{"compound": "hexacoordinate site on the (011̄2) face of GaF₃", "system": "reaction Ga(hfac)2* + F* + Hhfac(g) → Ga(hfac)3* + HF(g) at a top Ga atom (originally bonded to 6 F), lateral cell area of 2.01 nm²", "method": "r²SCAN+rVV10", "remark": "not checked against measurements; a state may be metastable", "reaction energy ΔE for taking up the ligand [eV]": 1.30}
{"compound": "fluorinated monoclinic HfO2(-111), with 18.3 F per nm²", "system": "reaction Hf(acac)3* + F* + Hacac(g) → Hf(acac)4* + HF(g) at a top Hf atom (originally bonded to 6 F; already out on the surface, 6.3 Å from its lattice site), in a rebuilt form of the surface, 1.31 nm² cell", "method": "RPBE//r²SCAN+rVV10", "remark": "not checked against measurements; a state may be metastable; crowded by its periodic images; the surface has many rebuilt forms, and lower ones may exist; the surface is metastable, as it has a lower form", "reaction energy ΔE for taking up the ligand [eV]": 2.21}
{"compound": "amorphous HfOF2", "system": "reaction Hf(C2H5)2* + F* + Zn(C2H5)2(g) → Hf(C2H5)3* + ZnF(C2H5)(g) at a top Hf atom (originally bonded to 6 F), 1.39 nm² cell", "method": "RPBE//r²SCAN+rVV10", "remark": "not checked against measurements; one site of one small amorphous model", "reaction energy ΔE for taking up the ligand [eV]": 1.56}
{"compound": "(100) facet of AgCl", "system": "reaction Ag* + Cl* + Hhfac(g) → Ag(hfac)* + HCl(g) at a top Ag atom (originally bonded to 4 Cl), lateral cell area of 1.81 nm²", "method": "RPBE//r²SCAN+rVV10", "remark": "not checked against measurements; includes a rearrangement of the surface; the whole slab distorted, so it may not be the real surface", "reaction energy ΔE for taking up the ligand [eV]": 1.64}
{"compound": "(001) facet of SnF₄", "system": "reaction Sn(C2H5)3* + F* + Zn(C2H5)2(g) → Sn(C2H5)4* + ZnF(C2H5)(g) at a top Sn atom (originally bonded to 6 F), lateral cell area of 1.65 nm²", "method": "rev-vdW-DF2//r²SCAN+rVV10", "remark": "not checked against measurements; a ligand is more a radical than an anion; a state is an ion pair, not a neutral adsorbed molecule; a state may be metastable; its electronic state is in doubt", "reaction energy ΔE for taking up the ligand [eV]": 1.03}
{"compound": "bare amorphous Al2O3", "system": "reaction Al(OCH3)* + CH3OH(g) → Al(OCH3)2* + H* (on O) at a top Al atom (originally bonded to 3 O), 1.11 nm² cell", "method": "r²SCAN+rVV10", "remark": "not checked against measurements; one patch of a glass that a learned potential made", "reaction energy ΔE for taking up the ligand [eV]": -2.03}
{"compound": "NiF2(110)", "system": "reaction Ni* + F* + SiH4(g) → NiH* + SiH3F(g) at a top Ni atom (originally bonded to 5 F), 1.20 nm² cell", "method": "r²SCAN+rVV10", "remark": "not checked against measurements", "reaction energy ΔE for taking up the ligand [eV]": -0.03}
{"compound": "β-ZrF4(-111)", "system": "reaction ZrH2* + F* + SiH4(g) → ZrH3* + SiH3F(g) at a top Zr atom (originally bonded to 6 F), 1.80 nm² cell", "method": "HSE06-D3(BJ)//r²SCAN+rVV10", "remark": "not checked against measurements", "reaction energy ΔE for taking up the ligand [eV]": 0.75}
{"compound": "bare anatase TiO₂(101)", "system": "reaction Ti(tfac)* + Htfac(g) → Ti(tfac)2* + H* (on O) (tfac = trifluoroacetylacetonate) at a top Ti atom (originally bonded to 5 O), lateral cell area of 1.55 nm²", "method": "RPBE//r²SCAN+rVV10", "remark": "not checked against measurements; a state may be metastable; the last uptake includes an O atom's return to its site", "reaction energy ΔE for taking up the ligand [eV]": 0.08}
{"compound": "α-AlF3(01-12) at its sixfold site", "system": "reaction Al(py)* + pyridine(g) → Al(py)2* (py = pyridine) at a top Al atom (originally bonded to 6 F), 1.92 nm² cell", "method": "rev-vdW-DF2//r²SCAN+rVV10", "remark": "not checked against measurements; a state may be metastable", "reaction energy ΔE for taking up the ligand [eV]": -0.50}
{"compound": "(101̄4) facet of MnCl₂", "system": "reaction Mn* + Cl* + CH3OH(g) → Mn(OCH3)* + HCl(g) at a top Mn atom (originally bonded to 5 Cl), lateral cell area of 1.58 nm²", "method": "HSE06-D3(BJ)//r²SCAN+rVV10", "remark": "not checked against measurements", "reaction energy ΔE for taking up the ligand [eV]": 0.58}
{"compound": "amorphous ZrF4", "system": "reaction Zr(OCH3)* + F* + Si(CH3)3(OCH3)(g) → Zr(OCH3)2* + SiF(CH3)3(g) at a top Zr atom (originally bonded to 6 F), 1.39 nm² cell", "method": "r²SCAN+rVV10", "remark": "not checked against measurements; one site of one small amorphous model", "reaction energy ΔE for taking up the ligand [eV]": -0.33}